MoS3Ta [P21/m] by DFT (r2SCAN) → bulk modulus 102 GPa